First-principles data

Li₃Ce₃USe₈ (space group #166)
functional: r²SCAN+rVV10
electrons per atom (filled shells, Se 4p): 4.7
band centre from the valence band top (filled shells, Se 4p): -2.83 eV

InGaS2 (space group I4/mcm)
functional: r²SCAN
electrons per atom (filled shells, In 5s): 1.3
band centre from the Fermi level (filled shells, In 5s): -4.31 eV
electrons per atom (filled shells, In 5p): 1.5
electrons per atom (filled shells, Ga 4s): 0.9
band centre from the Fermi level (filled shells, Ga 4s): -8.20 eV
electrons per atom (filled shells, Ga 4p): 1.7

CuIr₅S₈ (space group #216)
functional: r²SCAN
electrons per atom (filled shells, Cu 3d): 9.7
band centre from the Fermi level (filled shells, Cu 3d): -2.55 eV
electrons per atom (filled shells, Ir 5d): 7.6
band centre from the Fermi level (filled shells, Ir 5d): -3.21 eV
electrons per atom (filled shells, S 3p): 4.4
band centre from the Fermi level (filled shells, S 3p): -4.97 eV

La4Zn2O (space group I4/mmm)
functional: r²SCAN
electrons per atom (filled shells, La 5d): 2.3
band centre from the Fermi level (filled shells, La 5d): -1.54 eV
electrons per atom (filled shells, La 4f): 0.1
band centre from the Fermi level (filled shells, La 4f): -1.82 eV
electrons per atom (filled shells, Zn 3d): 9.9
band centre from the Fermi level (filled shells, Zn 3d): -7.25 eV

ScRh₃In₂ (space group #164)
functional: r²SCAN
electrons per atom (filled shells, In 5p): 2.1
band centre from the Fermi level (filled shells, In 5p): -3.84 eV

Hf3Pt12Al (space group P4/mmm)
functional: r²SCAN
electrons per atom (filled shells, Hf 5d): 2.9
band centre from the Fermi level (filled shells, Hf 5d): -4.06 eV
electrons per atom (filled shells, Pt 5d): 9.0
band centre from the Fermi level (filled shells, Pt 5d): -3.76 eV
electrons per atom (filled shells, Al 3p): 2.1
band centre from the Fermi level (filled shells, Al 3p): -5.04 eV

Sr₂IO₆ (space group #128)
functional: r²SCAN
electrons per atom (filled shells, I 5p): 1.3
band centre from the Fermi level (filled shells, I 5p): -5.49 eV
electrons per atom (filled shells, O 2p): 5.0
band centre from the Fermi level (filled shells, O 2p): -1.98 eV

C₂₀H₃₄N₄O₁₈U₂ (space group #2)
functional: r²SCAN+rVV10
electrons per atom (filled shells, U 5f): 2.5
band centre from the valence band top (filled shells, U 5f): -2.72 eV
electrons per atom (filled shells, C 2p): 2.6
band centre from the valence band top (filled shells, C 2p): -5.69 eV
electrons per atom (filled shells, O 2p): 4.6
band centre from the valence band top (filled shells, O 2p): -3.84 eV